{"formula": "bare Ta(110)", "case": "C atom (in C8H13Pt; bonded to 3 C) of reacted Pt(MeCp)Me3 (split into C8H13Pt (on Ta) and CH3 (on Ta)), coverage 0.81 per nm²", "xc": "r2SCAN+rVV10", "remark": "other products may be lower", "shortest C–C bond length [Å]": 1.37, "max. C-C bond distance [Å]": 1.48, "Δz above the uppermost heavy atom of the adsorbate-free surface [Å]": 3.1}
{"formula": "bare m-ZrO2(-111) surface", "case": "C atom (bonded to 2 C and 2 Co) of intact adsorbed dicobalt hexacarbonyl tert-butylacetylene, coverage 0.75 per nm²", "xc": "r2SCAN+rVV10", "remark": "at best metastable, as a reacted form is lower", "shortest C–C bond length [Å]": 1.34, "max. C-C bond distance [Å]": 1.50, "shortest C–Co bond length [Å]": 1.93, "d_max(C–Co) [Å]": 2.03, "Δz above the uppermost heavy atom of the adsorbate-free surface [Å]": 4.1}
{"formula": "bare Ru(0001)", "case": "C atom (bonded to H, 2 C and Hf, and to Ru of the surface) of intact adsorbed HfCp2Cl2, coverage 0.99 per nm²", "xc": "r2SCAN+rVV10", "remark": "partly dissociated, with a bond stretched by over 18%", "shortest C–C bond length [Å]": 1.49, "max. C-C bond distance [Å]": 1.50, "bond length between adsorbate C and surface Ru [Å]": 2.21, "Δz above the uppermost heavy atom of the adsorbate-free surface [Å]": 2.2}
{"formula": "amorphous SiO2 slab with 2.1 –OSiMe3/nm² and 2.1 OH/nm² on its surface", "case": "C atom (in C6H10; bonded to 2 C, and to C of the surface) of reacted 3-hexyne (turned into C7H13 (with CH3 from the slab, on Si)), coverage 0.69 per nm²", "xc": "r2SCAN+rVV10", "remark": "one small patch, and a learned potential made the glass; the surface is metastable, as it has a lower form; other products may be lower", "shortest C–C bond length [Å]": 1.35, "max. C-C bond distance [Å]": 1.51, "C–C bond distance to the substrate surface [Å]": 1.50, "Δz above the uppermost heavy atom of the adsorbate-free surface [Å]": -0.4}